Calculated properties

* orthorhombic PtZrSi<sub>4</sub> (#38): r2SCAN (remark: doubtful: it includes the strain energy of another functional's geometry) energy of formation -0.2 eV per atom
* tetragonal YCaPS (#123): SevenNet-0 (machine-learned potential) energy of formation -1.8 eV per atom
* Al3V3N8 (Pm): PBE (remark: doubtful: it includes the strain energy of another functional's geometry) energy of formation -0.8 eV per atom
* monoclinic P<sub>4</sub>O<sub>4</sub>SeTe (#12): PBEsol (remark: doubtful: it includes the strain energy of another functional's geometry) energy of formation -0.6 eV per atom
* orthorhombic NiCuCl<sub>4</sub> (#65): PET-OMat-S (machine-learned potential) (remark: doubtful: it relaxed to a cell whose proportions differ from the given one's by over 8%) energy of formation -0.7 eV per atom
* cubic Ti<sub>2</sub>LaKO<sub>6</sub> (#225): LDA energy of formation -3.4 eV per atom
* rhombohedral GeSb<sub>2</sub>S<sub>4</sub> (#160): rev-vdW-DF2 energy of formation -0.3 eV per atom
* silver chloride, 2D sheet: PET-OMat-S (machine-learned potential) energy of formation -0.5 eV per atom
* trigonal SiGe (#164): r2SCAN (remark: doubtful: it includes the strain energy of another functional's geometry) energy of formation 0.0 eV per atom
* Ta2SiGe (Pmm2): PBE energy of formation -0.2 eV per atom
* tetragonal Ti<sub>2</sub>YLuO<sub>6</sub> (#123): PW91 (remark: doubtful: it includes the strain energy of another functional's geometry) energy of formation -3.0 eV per atom
* hexagonal GaRbSiO<sub>4</sub> (#173): MACE-MPA-0 (machine-learned potential) energy of formation -2.5 eV per atom